Simulation summary

[DFT-HSE06] Ni3RhY4 in Pmm2, no. 25, platinum at the nickel position (site 1 of 3), on 1 of 12 sublattice sites (remark: doubtful: it includes the strain energy of another functional's geometry): substitutional energy = -1.97 eV